Simulation summary

| crystal | space group | functional | rigidity modulus [GPa] | tensile modulus [GPa] | ν | mass density [g/cc] | bulk modulus of elasticity [GPa] | universal elastic anisotropy index |
|---|---|---|---|---|---|---|---|---|
| MgFeAlO4 | P4122 | r2SCAN+U | 90.2 | 233 | 0.29 | 4.01 | 186 | 0.86 |